Computed values

Crystal; Symmetry; System; Theory; Remark; Conduction band minimum below the vacuum level [eV]
MgZnS2; Pnma; (001) surface, 6.9 Å film; r2SCAN+D3(BJ)-ATM; -; 2.99
InGa2Al2Sb5; Cm; (010) surface, 8.8 Å film; r2SCAN meta-GGA; -; 3.93
BaH4O2Br2(001) slab; C2/c; 7.6 Å thick film; HSE12s; -; 1.66
cadmium stannate(110) slab; C2/m; 12.5 Å thick film; r2SCAN+rVV10; -; 5.33
GeTe; -; Se substituting for Te in a sheet, 11.1% Se; DFT-LDA; -; 3.69
Cs3K2AuAs2; -; (11-20) surface slab, ~9 Å thick, indexed on the ordered crystal's axes; HISS+SOC; -; 1.82
PbBiO2F; P21/m; (010) surface, 7.7 Å film; r2SCAN meta-GGA; -; 1.90
KAuCl2(010) slab; C2/m; 14.8 Å thick film; HSE06 hybrid DFT; -; 2.07
SrCaZnP2(100) slab; Cmc2_1; 8.2 Å thick film; rev-vdW-DF2; -; 3.21
Y2Ge3N4O3; -; (100) surface slab, ~8 Å thick, indexed on the ordered crystal's axes, outermost N replaced by As; HSE03; -; 4.86
Rb2ReI6(111) slab; Fm-3m; 6.5 Å thick film; r2SCAN meta-GGA; not the ground state; 4.17
Ga2SnI6; R3; ultrathin sheet, 2 monolayers; MS0; -; 3.58
Be2Zn3Se5; R3m; (11-20) surface, 7.7 Å film; HSE06 hybrid DFT; -; 3.10
CsZnInP2; C2/m; (010) surface, 8.3 Å film; r2SCAN+D3(BJ)-ATM; -; 2.88
SrB2C2; -; (100) surface slab, thickness ≈ 8 Å, indexed as {110} in the underlying tetragonal cell; MGGAC; -; 3.30
Na4GaI5(100) slab; C2/m; 19.7 Å thick film; r2SCAN meta-GGA; -; 1.86